Calculated properties

| Compound | System | Theory | Remark | Gibbs free energy of the product complex relative to the separated reactants at 25 °C [kJ mol⁻¹] |
|---|---|---|---|---|
| aqueous reaction of the HF2⁻ ion with ZrF3-NH2 (a model cluster for the oxidised surface of zirconium nitride) that breaks the Zr–N bond | 3 extra explicit H2O, [etchant] = 1 M, incoming ligand coordinates to the metal first | LC-ωPBE-D3(BJ)/SMD//B3LYP-D4 | this method missed its lab check; includes the metal's uptake of water; the metal may hold too few waters | -208.5 |
| oxidation of the Ge–Si bond in Ge(OH)3-SiH3 (a cluster model of SiGe) by aqueous H2O2 in the presence of HCl | 3 additional explicit water molecules, 1 M preassociated etchant, stepwise oxidation | PBE0-D3(BJ)/SMD//B3LYP-D4 | this method missed its lab check | -425.9 |